Relaxed structures from a DFT study of these cases:
- a 2-atom Ni cluster on bare RuO2(110)
- a single Ni adatom on bare RuO2(110)
- a 3-atom Ni cluster on bare RuO2(110)
- a 4-atom Ni cluster on bare RuO2(110)
- a 5-atom Ni cluster on bare RuO2(110)
- a 6-atom Ni cluster on bare RuO2(110)

They can include metastable forms and reference structures, such as a clean host or a free molecule. Learned potentials proposed many of the starting structures, and made any amorphous part.

A slab (Ni2O72Ru36, net moment 5.4 μB), relaxed in PBEsol with the first 36 atoms held:
110
Lattice="11.253 0 0 -4.1649 10.4539 0 0 0 27.3" pbc="T T F"
O 0 0 2
O 8.684 1.742 2
O 6.114 3.484 2
O 3.544 5.227 2
O 0.975 6.969 2
O -1.595 8.711 2
O 2.367 0.725 3.229
Ru 4.342 0.871 3.229
Ru 9.968 0.871 3.229
O 6.316 1.017 3.229
O -0.202 2.467 3.229
Ru 1.772 2.613 3.229
Ru 7.399 2.613 3.229
O 3.747 2.759 3.229
O 8.481 4.21 3.229
Ru -0.797 4.356 3.229
Ru 4.829 4.356 3.229
O 1.177 4.502 3.229
O 5.912 5.952 3.229
Ru 2.259 6.098 3.229
Ru 7.886 6.098 3.229
O -1.393 6.244 3.229
O 3.342 7.694 3.229
Ru -0.31 7.84 3.229
Ru 5.316 7.84 3.229
O 7.291 7.986 3.229
O 0.772 9.437 3.229
Ru -2.88 9.582 3.229
Ru 2.747 9.582 3.229
O 4.721 9.728 3.229
O 0 0 4.457
O 8.684 1.742 4.457
O 6.114 3.484 4.457
O 3.544 5.227 4.457
O 0.975 6.969 4.457
O -1.595 8.711 4.457
O 4.348 0.867 5.102
O 1.759 2.623 5.101
O -0.802 4.359 5.108
O 7.884 6.099 5.109
O 5.317 7.839 5.111
O 2.758 9.575 5.109
Ru 3.057 1.742 6.297
Ru 0.482 3.488 6.309
Ru 9.168 5.228 6.32
Ru 6.6 6.97 6.315
Ru 4.035 8.709 6.324
Ru 1.468 10.45 6.307
O 1.969 0.141 6.368
O 6.717 1.602 6.373
Ru 8.682 1.745 6.403
O -0.601 1.877 6.379
O 4.142 3.345 6.368
Ru 6.109 3.484 6.393
O 8.08 3.623 6.374
O 1.578 5.091 6.379
Ru 3.547 5.225 6.409
O 5.512 5.366 6.369
O -0.996 6.833 6.374
Ru 0.971 6.97 6.403
O 2.941 7.103 6.387
O 7.687 8.574 6.369
Ru -1.596 8.716 6.393
O 0.377 8.848 6.373
O 5.122 10.319 6.387
Ru -4.162 10.452 6.409
O 4.341 0.872 7.508
O 1.77 2.615 7.507
O -0.807 4.362 7.54
O 7.885 6.099 7.539
O 5.323 7.836 7.547
O 2.757 9.576 7.534
O 8.706 1.754 8.332
O 6.101 3.486 8.311
O 3.56 5.235 8.338
O 0.972 6.944 8.332
O -1.602 8.723 8.311
O 7.087 10.436 8.338
Ru 4.273 0.918 9.409
Ru 1.738 2.636 9.367
Ru -0.812 4.366 9.415
Ru 7.874 6.106 9.401
Ru 5.345 7.821 9.42
Ru 2.77 9.567 9.42
O 2.349 0.778 9.527
O 6.328 0.992 9.521
O -0.206 2.504 9.544
O 3.691 2.756 9.527
O 1.142 4.492 9.544
O 0.8 9.435 9.521
Ru 9.969 0.862 9.605
Ru 7.406 2.666 9.59
Ru 4.856 4.31 9.643
O 8.483 4.251 9.56
O 5.938 5.944 9.612
Ru 2.268 6.1 9.605
O -1.431 6.227 9.56
O 3.386 7.71 9.559
Ru -0.357 7.814 9.59
O 7.308 7.964 9.612
Ru -2.827 9.574 9.643
O 4.722 9.681 9.559
O 0.021 0.001 10.661
O 8.675 1.739 10.679
O 3.551 5.207 10.661
O 0.974 6.978 10.679
O 6.017 3.332 10.945
O -1.489 8.858 10.945
Ni 5.714 1.467 11.231
Ni 0.132 9.829 11.231

A slab (Ni2O72Ru36, net moment 7.3 μB), relaxed in PBEsol with the first 36 atoms held:
110
Lattice="11.253 0 0 -4.1649 10.4539 0 0 0 27.3" pbc="T T F"
O 0 0 2
O 8.684 1.742 2
O 6.114 3.484 2
O 3.544 5.227 2
O 0.975 6.969 2
O -1.595 8.711 2
O 2.367 0.725 3.229
Ru 4.342 0.871 3.229
Ru 9.968 0.871 3.229
O 6.316 1.017 3.229
O -0.202 2.467 3.229
Ru 1.772 2.613 3.229
Ru 7.399 2.613 3.229
O 3.747 2.759 3.229
O 8.481 4.21 3.229
Ru -0.797 4.356 3.229
Ru 4.829 4.356 3.229
O 1.177 4.502 3.229
O 5.912 5.952 3.229
Ru 2.259 6.098 3.229
Ru 7.886 6.098 3.229
O -1.393 6.244 3.229
O 3.342 7.694 3.229
Ru -0.31 7.84 3.229
Ru 5.316 7.84 3.229
O 7.291 7.986 3.229
O 0.772 9.437 3.229
Ru -2.88 9.582 3.229
Ru 2.747 9.582 3.229
O 4.721 9.728 3.229
O 0 0 4.457
O 8.684 1.742 4.457
O 6.114 3.484 4.457
O 3.544 5.227 4.457
O 0.975 6.969 4.457
O -1.595 8.711 4.457
O 4.341 0.872 5.109
O 1.772 2.613 5.108
O -0.797 4.355 5.109
O 7.885 6.098 5.109
O 5.316 7.84 5.108
O 2.748 9.582 5.109
Ru 5.627 0 6.313
Ru 3.057 1.744 6.314
Ru 0.488 3.483 6.314
Ru -2.082 5.227 6.313
Ru 6.599 6.969 6.315
Ru 4.033 8.712 6.315
O 1.968 0.136 6.372
O 6.715 1.605 6.371
Ru 8.683 1.742 6.399
O -0.601 1.877 6.378
O 4.145 3.349 6.378
Ru 6.114 3.484 6.399
O 8.082 3.622 6.371
O 1.576 5.09 6.372
Ru 3.543 5.228 6.404
O 5.511 5.363 6.378
O -0.994 6.832 6.373
Ru 0.976 6.968 6.392
O 2.943 7.105 6.372
O 7.69 8.575 6.372
Ru -1.596 8.712 6.392
O 0.374 8.848 6.373
O 5.122 10.317 6.378
Ru -4.163 10.452 6.404
O 4.341 0.871 7.528
O 1.772 2.613 7.532
O -0.797 4.355 7.528
O 7.885 6.098 7.528
O 5.316 7.84 7.532
O 2.747 9.582 7.528
O 0 0 8.344
O 8.684 1.742 8.321
O 6.114 3.485 8.321
O 3.545 5.227 8.344
O 0.994 6.957 8.318
O -1.614 8.725 8.317
Ru 4.341 0.87 9.392
Ru 1.772 2.613 9.398
Ru -0.796 4.357 9.392
Ru 7.887 6.1 9.392
Ru 5.316 7.84 9.398
Ru 2.746 9.581 9.392
O 6.298 0.99 9.549
O 8.5 4.238 9.549
O -1.408 6.221 9.507
Ru -0.31 7.841 9.531
O 0.788 9.459 9.508
O 2.38 0.745 9.551
Ru 9.957 0.879 9.624
O -0.186 2.497 9.556
Ru 7.399 2.614 9.622
O 3.731 2.73 9.555
Ru 4.841 4.348 9.624
O 1.165 4.481 9.551
O 5.933 5.978 9.556
Ru 2.278 6.085 9.612
O 3.356 7.713 9.551
O 7.277 7.968 9.551
Ru -2.898 9.595 9.612
O 4.7 9.703 9.555
O 11.238 0.009 10.694
O 8.678 1.746 10.716
O 6.12 3.48 10.716
O 3.558 5.216 10.694
O 0.941 6.987 10.794
O -1.566 8.686 10.794
Ni -0.316 7.832 11.833
Ni -0.296 7.86 13.967

A slab (Ni2O72Ru36, net moment 5.3 μB), relaxed in PBEsol with the first 36 atoms held:
110
Lattice="11.253 0 0 -4.1649 10.4539 0 0 0 27.3" pbc="T T F"
O 0 0 2
O 8.684 1.742 2
O 6.114 3.484 2
O 3.544 5.227 2
O 0.975 6.969 2
O -1.595 8.711 2
O 2.367 0.725 3.229
Ru 4.342 0.871 3.229
Ru 9.968 0.871 3.229
O 6.316 1.017 3.229
O -0.202 2.467 3.229
Ru 1.772 2.613 3.229
Ru 7.399 2.613 3.229
O 3.747 2.759 3.229
O 8.481 4.21 3.229
Ru -0.797 4.356 3.229
Ru 4.829 4.356 3.229
O 1.177 4.502 3.229
O 5.912 5.952 3.229
Ru 2.259 6.098 3.229
Ru 7.886 6.098 3.229
O -1.393 6.244 3.229
O 3.342 7.694 3.229
Ru -0.31 7.84 3.229
Ru 5.316 7.84 3.229
O 7.291 7.986 3.229
O 0.772 9.437 3.229
Ru -2.88 9.582 3.229
Ru 2.747 9.582 3.229
O 4.721 9.728 3.229
O 0 0 4.457
O 8.684 1.742 4.457
O 6.114 3.484 4.457
O 3.544 5.227 4.457
O 0.975 6.969 4.457
O -1.595 8.711 4.457
O 4.339 0.873 5.113
O 1.779 2.614 5.112
O -0.792 4.36 5.109
O 7.895 6.102 5.107
O 5.321 7.84 5.105
O 2.743 9.591 5.111
Ru 5.626 0.002 6.325
Ru 3.062 1.744 6.326
Ru 0.494 3.488 6.315
Ru -2.077 5.231 6.317
Ru 6.607 6.969 6.307
Ru 4.029 8.719 6.311
Ru 11.247 0.011 6.405
O 1.968 0.142 6.381
O 6.717 1.605 6.367
Ru 8.684 1.747 6.38
O -0.603 1.888 6.368
O 4.15 3.351 6.378
Ru 6.122 3.484 6.395
O 8.088 3.624 6.365
O 1.581 5.094 6.375
Ru 3.548 5.232 6.397
O 5.516 5.366 6.362
O -0.993 6.839 6.38
Ru 0.976 6.973 6.402
O 2.944 7.111 6.371
O 7.689 8.58 6.38
Ru -1.596 8.717 6.402
O 0.371 8.852 6.38
O 5.117 10.321 6.372
O 1.769 2.61 7.538
O -0.793 4.356 7.531
O 7.888 6.088 7.534
O 5.314 7.826 7.504
O 2.733 9.575 7.541
O 4.351 0.878 7.551
O 8.669 1.756 8.313
O 6.112 3.508 8.302
O 3.543 5.226 8.317
O 0.978 6.968 8.326
O -1.577 8.708 8.34
O -4.146 10.449 8.33
Ru 4.32 0.848 9.428
Ru 1.745 2.596 9.408
Ru -0.787 4.352 9.395
Ru 7.896 6.088 9.409
Ru 5.328 7.813 9.363
Ru 2.765 9.535 9.444
O 4.727 9.661 9.428
O 2.364 0.735 9.538
O 7.28 7.953 9.521
Ru 9.887 0.874 9.56
O 6.306 1.013 9.623
O -0.23 2.478 9.566
Ru 7.441 2.644 9.584
O 3.704 2.712 9.561
O 8.524 4.225 9.568
Ru 4.816 4.336 9.606
O 1.164 4.465 9.561
O 5.934 5.958 9.556
Ru 2.256 6.082 9.622
O -1.403 6.214 9.555
O 3.37 7.703 9.568
Ru -0.303 7.832 9.633
O 0.793 9.453 9.598
Ru -2.879 9.562 9.591
O 6.13 3.504 10.661
O 3.542 5.2 10.696
O 0.982 6.965 10.713
O -1.604 8.691 10.696
O 7.046 10.447 10.754
Ni 7.31 0.815 11.185
Ni 9.883 0.278 11.879
O 8.31 0.433 12.497

A slab (Ni2O72Ru36, net moment 6.9 μB), relaxed in r2SCAN+rVV10 with the first 36 atoms held:
110
Lattice="11.253 0 0 -4.1649 10.4539 0 0 0 27.3" pbc="T T F"
O 0 0 2
O 8.684 1.742 2
O 6.114 3.484 2
O 3.544 5.227 2
O 0.975 6.969 2
O -1.595 8.711 2
O 2.367 0.725 3.229
Ru 4.342 0.871 3.229
Ru 9.968 0.871 3.229
O 6.316 1.017 3.229
O -0.202 2.467 3.229
Ru 1.772 2.613 3.229
Ru 7.399 2.613 3.229
O 3.747 2.759 3.229
O 8.481 4.21 3.229
Ru -0.797 4.356 3.229
Ru 4.829 4.356 3.229
O 1.177 4.502 3.229
O 5.912 5.952 3.229
Ru 2.259 6.098 3.229
Ru 7.886 6.098 3.229
O -1.393 6.244 3.229
O 3.342 7.694 3.229
Ru -0.31 7.84 3.229
Ru 5.316 7.84 3.229
O 7.291 7.986 3.229
O 0.772 9.437 3.229
Ru -2.88 9.582 3.229
Ru 2.747 9.582 3.229
O 4.721 9.728 3.229
O 0 0 4.457
O 8.684 1.742 4.457
O 6.114 3.484 4.457
O 3.544 5.227 4.457
O 0.975 6.969 4.457
O -1.595 8.711 4.457
O 4.347 0.867 5.1
O 1.772 2.614 5.097
O -0.801 4.358 5.1
O 7.883 6.099 5.1
O 5.314 7.841 5.104
O 2.749 9.581 5.106
Ru 5.62 0.004 6.338
Ru 3.069 1.734 6.324
Ru 0.487 3.485 6.318
Ru 9.169 5.228 6.329
Ru 6.599 6.97 6.324
Ru 4.029 8.713 6.338
O 1.978 0.145 6.375
O 6.71 1.598 6.389
Ru 8.686 1.741 6.411
O -0.592 1.885 6.377
O 4.141 3.336 6.375
Ru 6.111 3.487 6.421
O 8.087 3.631 6.388
O 1.574 5.079 6.377
Ru 3.547 5.224 6.409
O 5.519 5.375 6.373
O -1.001 6.824 6.388
Ru 0.977 6.967 6.411
O 2.949 7.114 6.386
O 7.682 8.564 6.373
Ru -1.598 8.713 6.421
O 0.378 8.856 6.389
O 5.115 10.308 6.386
Ru -4.161 10.452 6.409
O 1.771 2.614 7.544
O 4.347 0.867 7.567
O -0.799 4.357 7.564
O 7.882 6.1 7.568
O 5.32 7.838 7.578
O 2.744 9.584 7.581
O 8.707 1.739 8.345
O 3.567 5.225 8.349
O 0.986 6.948 8.345
O -4.154 10.433 8.349
O 6.092 3.503 8.351
O -1.62 8.725 8.351
Ru 1.737 2.637 9.392
Ru -0.807 4.362 9.419
Ru 7.869 6.11 9.419
Ru 5.341 7.824 9.434
Ru 2.776 9.563 9.437
Ru 4.285 0.909 9.513
O 2.338 0.783 9.581
O 6.338 1.016 9.646
O -0.207 2.492 9.612
Ru 7.444 2.637 9.575
O 3.682 2.765 9.581
O 8.483 4.244 9.585
O 1.153 4.497 9.612
O -1.423 6.23 9.585
O 3.383 7.703 9.613
Ru -0.315 7.789 9.575
O 0.781 9.417 9.646
O 4.728 9.688 9.613
Ru 9.982 0.857 9.681
Ru 4.796 4.347 9.672
O 5.924 5.952 9.679
Ru 2.278 6.091 9.681
O 7.295 7.975 9.679
Ru -2.884 9.617 9.672
O 0.016 0.017 10.816
O 8.718 1.731 10.76
O 3.534 5.205 10.816
O 0.997 6.941 10.76
O 6.025 3.378 10.871
O -1.529 8.833 10.871
Ni 5.593 1.631 11.414
Ni -0.064 9.879 11.414

A slab (Ni2O72Ru36, net moment 6.6 μB), relaxed in RPBE with the first 36 atoms held:
110
Lattice="11.253 0 0 -4.1649 10.4539 0 0 0 27.3" pbc="T T F"
O 0 0 2
O 8.684 1.742 2
O 6.114 3.484 2
O 3.544 5.227 2
O 0.975 6.969 2
O -1.595 8.711 2
O 2.367 0.725 3.229
Ru 4.342 0.871 3.229
Ru 9.968 0.871 3.229
O 6.316 1.017 3.229
O -0.202 2.467 3.229
Ru 1.772 2.613 3.229
Ru 7.399 2.613 3.229
O 3.747 2.759 3.229
O 8.481 4.21 3.229
Ru -0.797 4.356 3.229
Ru 4.829 4.356 3.229
O 1.177 4.502 3.229
O 5.912 5.952 3.229
Ru 2.259 6.098 3.229
Ru 7.886 6.098 3.229
O -1.393 6.244 3.229
O 3.342 7.694 3.229
Ru -0.31 7.84 3.229
Ru 5.316 7.84 3.229
O 7.291 7.986 3.229
O 0.772 9.437 3.229
Ru -2.88 9.582 3.229
Ru 2.747 9.582 3.229
O 4.721 9.728 3.229
O 0 0 4.457
O 8.684 1.742 4.457
O 6.114 3.484 4.457
O 3.544 5.227 4.457
O 0.975 6.969 4.457
O -1.595 8.711 4.457
O 4.349 0.867 5.143
O 1.763 2.62 5.141
O -0.798 4.356 5.145
O 7.883 6.1 5.144
O 5.313 7.843 5.149
O 2.755 9.577 5.152
Ru 5.627 0 6.394
O 1.972 0.145 6.434
O 6.714 1.598 6.438
Ru 3.064 1.737 6.382
O 4.139 3.342 6.434
Ru 0.484 3.486 6.384
O 8.085 3.627 6.44
Ru -2.083 5.227 6.39
O 5.513 5.371 6.434
O -0.998 6.828 6.44
Ru 6.597 6.972 6.385
O 7.683 8.571 6.434
Ru 4.032 8.711 6.407
O 0.38 8.853 6.439
Ru 8.68 1.745 6.482
O -0.6 1.879 6.453
Ru 6.11 3.484 6.456
O 1.577 5.089 6.453
Ru 3.547 5.225 6.489
Ru 0.97 6.971 6.482
O 2.942 7.106 6.462
Ru -1.596 8.715 6.456
O 5.12 10.317 6.462
Ru -4.161 10.452 6.489
O 1.777 2.61 7.629
O 4.341 0.871 7.653
O -0.805 4.361 7.656
O 7.884 6.099 7.651
O 5.324 7.835 7.669
O 2.751 9.58 7.668
O 6.104 3.482 8.414
O -1.597 8.722 8.415
O 8.692 1.752 8.458
O 3.561 5.23 8.46
O 0.969 6.958 8.459
O 7.092 10.437 8.46
Ru 1.755 2.625 9.52
Ru 7.876 6.104 9.536
Ru 4.302 0.898 9.616
Ru -0.807 4.362 9.56
Ru 5.352 7.816 9.573
Ru 2.773 9.565 9.586
O 2.364 0.764 9.709
O -0.197 2.495 9.708
O 3.709 2.748 9.709
O 8.485 4.251 9.719
O 1.153 4.487 9.708
O -1.43 6.225 9.719
O 3.387 7.705 9.723
O 4.728 9.683 9.722
Ru 9.972 0.863 9.766
O 6.328 0.999 9.771
Ru 7.381 2.681 9.773
Ru 4.882 4.292 9.824
O 5.945 5.937 9.793
Ru 2.268 6.097 9.766
Ru -0.38 7.831 9.773
O 7.317 7.961 9.792
O 0.793 9.433 9.771
Ru -2.801 9.557 9.824
O 8.678 1.766 10.878
O 3.564 5.197 10.858
O 0.95 6.965 10.878
O -4.13 10.446 10.858
O 6.052 3.368 11.202
O -1.51 8.812 11.203
Ni 5.682 1.485 11.576
Ni 0.102 9.852 11.576

A slab (Ni2O72Ru36, net moment 12.1 μB), relaxed in r2SCAN+rVV10 with the first 36 atoms held:
110
Lattice="11.253 0 0 -4.1649 10.4539 0 0 0 27.3" pbc="T T F"
O 0 0 2
O 8.684 1.742 2
O 6.114 3.484 2
O 3.544 5.227 2
O 0.975 6.969 2
O -1.595 8.711 2
O 2.367 0.725 3.229
Ru 4.342 0.871 3.229
Ru 9.968 0.871 3.229
O 6.316 1.017 3.229
O -0.202 2.467 3.229
Ru 1.772 2.613 3.229
Ru 7.399 2.613 3.229
O 3.747 2.759 3.229
O 8.481 4.21 3.229
Ru -0.797 4.356 3.229
Ru 4.829 4.356 3.229
O 1.177 4.502 3.229
O 5.912 5.952 3.229
Ru 2.259 6.098 3.229
Ru 7.886 6.098 3.229
O -1.393 6.244 3.229
O 3.342 7.694 3.229
Ru -0.31 7.84 3.229
Ru 5.316 7.84 3.229
O 7.291 7.986 3.229
O 0.772 9.437 3.229
Ru -2.88 9.582 3.229
Ru 2.747 9.582 3.229
O 4.721 9.728 3.229
O 0 0 4.457
O 8.684 1.742 4.457
O 6.114 3.484 4.457
O 3.544 5.227 4.457
O 0.975 6.969 4.457
O -1.595 8.711 4.457
O 4.341 0.872 5.101
O 1.772 2.613 5.101
O -0.797 4.354 5.101
O 7.885 6.098 5.101
O 5.316 7.84 5.101
O 2.748 9.582 5.101
Ru 3.057 1.744 6.326
Ru 0.487 3.482 6.326
Ru -2.081 5.228 6.326
Ru 6.599 6.968 6.326
Ru 4.033 8.713 6.327
Ru 1.461 10.452 6.326
O 1.974 0.148 6.376
O 6.709 1.595 6.377
Ru 8.683 1.742 6.421
O -0.595 1.886 6.387
O 4.139 3.34 6.387
Ru 6.114 3.484 6.421
O 8.089 3.631 6.378
O 1.57 5.079 6.376
Ru 3.542 5.228 6.424
O 5.517 5.372 6.387
O -0.999 6.824 6.381
Ru 0.978 6.966 6.411
O 2.951 7.115 6.376
O 7.681 8.565 6.376
Ru -1.598 8.713 6.411
O 0.379 8.856 6.381
O 5.116 10.308 6.387
Ru -4.162 10.452 6.424
O 4.341 0.873 7.563
O 1.772 2.613 7.568
O -0.797 4.354 7.564
O 7.884 6.098 7.564
O 5.316 7.84 7.568
O 2.749 9.582 7.563
O 8.677 1.746 8.346
O 6.12 3.48 8.346
O 0.997 6.952 8.331
O -1.619 8.726 8.331
O 3.538 5.231 8.362
O -4.158 10.449 8.362
Ru 4.341 0.872 9.415
Ru 1.772 2.613 9.422
Ru -0.797 4.353 9.416
Ru 7.884 6.097 9.416
Ru 5.316 7.84 9.422
Ru 2.748 9.582 9.416
O 2.381 0.74 9.624
O 6.301 0.994 9.624
O -0.191 2.485 9.613
O 3.735 2.741 9.614
O 8.496 4.231 9.623
O 1.163 4.485 9.625
O 5.924 5.968 9.613
O -1.401 6.232 9.565
O 3.351 7.713 9.624
Ru -0.31 7.84 9.568
O 7.281 7.967 9.625
O 0.78 9.447 9.557
O 4.708 9.71 9.614
Ru 9.962 0.874 9.664
Ru 7.398 2.612 9.677
Ru 4.834 4.351 9.664
Ru 2.26 6.097 9.665
Ru -2.88 9.582 9.665
O 11.247 0.005 10.769
O 8.676 1.747 10.791
O 6.122 3.479 10.791
O 3.551 5.222 10.769
O 0.947 6.989 10.875
O -1.566 8.693 10.875
Ni -0.301 7.854 12.004
Ni -0.207 7.992 14.14

A slab (Ni2O72Ru36, net moment 8.8 μB), relaxed in RPBE with the first 36 atoms held:
110
Lattice="11.253 0 0 -4.1649 10.4539 0 0 0 27.3" pbc="T T F"
O 0 0 2
O 8.684 1.742 2
O 6.114 3.484 2
O 3.544 5.227 2
O 0.975 6.969 2
O -1.595 8.711 2
O 2.367 0.725 3.229
Ru 4.342 0.871 3.229
Ru 9.968 0.871 3.229
O 6.316 1.017 3.229
O -0.202 2.467 3.229
Ru 1.772 2.613 3.229
Ru 7.399 2.613 3.229
O 3.747 2.759 3.229
O 8.481 4.21 3.229
Ru -0.797 4.356 3.229
Ru 4.829 4.356 3.229
O 1.177 4.502 3.229
O 5.912 5.952 3.229
Ru 2.259 6.098 3.229
Ru 7.886 6.098 3.229
O -1.393 6.244 3.229
O 3.342 7.694 3.229
Ru -0.31 7.84 3.229
Ru 5.316 7.84 3.229
O 7.291 7.986 3.229
O 0.772 9.437 3.229
Ru -2.88 9.582 3.229
Ru 2.747 9.582 3.229
O 4.721 9.728 3.229
O 0 0 4.457
O 8.684 1.742 4.457
O 6.114 3.484 4.457
O 3.544 5.227 4.457
O 0.975 6.969 4.457
O -1.595 8.711 4.457
O 4.341 0.871 5.145
O 1.772 2.613 5.145
O -0.796 4.355 5.145
O 7.886 6.099 5.145
O 5.316 7.84 5.146
O 2.747 9.582 5.145
Ru 5.627 0 6.388
O 1.971 0.139 6.446
O 6.713 1.601 6.44
Ru 3.057 1.743 6.39
O -0.599 1.881 6.449
O 4.144 3.346 6.449
Ru 0.488 3.484 6.39
O 8.085 3.625 6.44
O 1.574 5.088 6.446
Ru -2.082 5.227 6.388
O 5.514 5.366 6.449
O -0.996 6.828 6.443
Ru 6.6 6.969 6.39
O 2.944 7.109 6.446
O 7.689 8.572 6.446
Ru 4.032 8.711 6.39
O 0.376 8.852 6.443
O 5.119 10.314 6.449
Ru 8.683 1.743 6.477
Ru 6.115 3.484 6.476
Ru 3.543 5.228 6.48
Ru 0.974 6.969 6.472
Ru -1.595 8.711 6.471
Ru -4.163 10.453 6.48
O 4.342 0.872 7.65
O 1.772 2.613 7.653
O -0.798 4.355 7.65
O 7.886 6.097 7.65
O 5.316 7.84 7.653
O 2.747 9.583 7.65
O 8.679 1.746 8.442
O 6.119 3.481 8.442
O 0.979 6.966 8.442
O -1.599 8.715 8.442
O -0.001 0.001 8.464
O 3.546 5.226 8.464
Ru 4.341 0.869 9.545
Ru 1.773 2.614 9.549
Ru -0.796 4.358 9.545
Ru 7.888 6.1 9.545
Ru 5.317 7.84 9.549
Ru 2.746 9.581 9.545
O 2.378 0.74 9.721
O 6.299 0.991 9.733
O -0.188 2.496 9.734
O 3.733 2.731 9.733
O 8.5 4.237 9.734
O 1.167 4.487 9.72
O 5.933 5.975 9.734
O -1.406 6.223 9.695
O 3.352 7.71 9.721
Ru -0.31 7.841 9.731
O 7.281 7.971 9.72
O 0.786 9.457 9.695
O 4.7 9.705 9.733
Ru 9.951 0.883 9.803
Ru 7.399 2.614 9.811
Ru 4.847 4.344 9.803
Ru 2.283 6.083 9.779
Ru -2.902 9.598 9.779
O 11.233 0.013 10.901
O 8.672 1.75 10.947
O 6.125 3.477 10.947
O 3.565 5.213 10.901
O 0.949 6.984 11.018
O -1.572 8.693 11.018
Ni -0.31 7.84 12.104
Ni -0.28 7.884 14.296

A slab (Ni3O72Ru36, net moment 5.5 μB), relaxed in PBEsol with the first 36 atoms held:
111
Lattice="11.253 0 0 -4.1649 10.4539 0 0 0 27.3" pbc="T T F"
O 0 0 2
O 8.684 1.742 2
O 6.114 3.484 2
O 3.544 5.227 2
O 0.975 6.969 2
O -1.595 8.711 2
O 2.367 0.725 3.229
Ru 4.342 0.871 3.229
Ru 9.968 0.871 3.229
O 6.316 1.017 3.229
O -0.202 2.467 3.229
Ru 1.772 2.613 3.229
Ru 7.399 2.613 3.229
O 3.747 2.759 3.229
O 8.481 4.21 3.229
Ru -0.797 4.356 3.229
Ru 4.829 4.356 3.229
O 1.177 4.502 3.229
O 5.912 5.952 3.229
Ru 2.259 6.098 3.229
Ru 7.886 6.098 3.229
O -1.393 6.244 3.229
O 3.342 7.694 3.229
Ru -0.31 7.84 3.229
Ru 5.316 7.84 3.229
O 7.291 7.986 3.229
O 0.772 9.437 3.229
Ru -2.88 9.582 3.229
Ru 2.747 9.582 3.229
O 4.721 9.728 3.229
O 0 0 4.457
O 8.684 1.742 4.457
O 6.114 3.484 4.457
O 3.544 5.227 4.457
O 0.975 6.969 4.457
O -1.595 8.711 4.457
O 4.341 0.888 5.107
O 1.765 2.622 5.107
O -0.798 4.358 5.111
O 7.894 6.094 5.11
O 5.333 7.837 5.104
O 2.751 9.59 5.102
Ru 5.631 0.005 6.304
Ru 3.054 1.752 6.313
Ru 0.485 3.489 6.318
Ru -2.078 5.227 6.327
Ru 6.611 6.964 6.31
Ru 4.035 8.717 6.301
Ru 0.006 0.003 6.398
O 1.975 0.138 6.371
O 6.717 1.608 6.383
Ru 8.687 1.744 6.396
O -0.597 1.881 6.369
O 4.146 3.356 6.396
Ru 6.115 3.489 6.405
O 8.084 3.624 6.377
O 1.576 5.093 6.381
Ru 3.541 5.237 6.41
O 5.511 5.367 6.379
O -0.988 6.833 6.379
Ru 0.981 6.974 6.391
O 2.946 7.114 6.361
O 7.694 8.576 6.378
Ru -1.589 8.712 6.399
O 0.377 8.855 6.366
O 5.123 10.319 6.379
O 4.325 0.868 7.508
O 1.761 2.619 7.541
O 5.321 7.831 7.506
O 2.749 9.566 7.515
O -0.802 4.355 7.552
O 7.897 6.093 7.551
O 0.038 0.02 8.325
O 8.719 1.762 8.324
O 6.115 3.524 8.342
O 0.995 6.996 8.315
O -1.604 8.709 8.328
O 3.529 5.264 8.351
Ru 4.28 0.898 9.4
O 6.292 1.042 9.388
Ru 1.735 2.666 9.412
Ru -0.785 4.371 9.418
Ru 7.905 6.098 9.424
Ru 5.356 7.82 9.364
Ru 2.811 9.605 9.442
O 3.679 2.767 9.51
O 3.412 7.74 9.54
O 0.775 9.485 9.533
O 4.768 9.688 9.472
O 2.361 0.791 9.585
Ru 9.984 0.867 9.602
O -0.214 2.505 9.624
Ru 7.441 2.648 9.562
O 8.51 4.234 9.604
Ru 4.8 4.351 9.614
O 1.15 4.55 9.619
O 5.951 5.949 9.596
O -1.383 6.224 9.576
Ru -0.295 7.822 9.598
O 7.298 7.957 9.551
Ru -2.868 9.593 9.61
Ru 2.252 6.194 9.651
O 3.529 5.255 10.667
O -1.577 8.72 10.674
O 7.081 10.426 10.698
O 8.573 1.525 10.833
O 5.979 3.281 10.806
O 1.117 7.287 10.932
Ni 5.822 1.424 11.24
Ni 1.458 9.173 11.351
Ni 7.63 0.114 11.548
